revPBE predicts that the (010) facet of NiCoMn₂P₂ (P2₁/m) (6.8 Å slab) has a work function of 4.2 eV.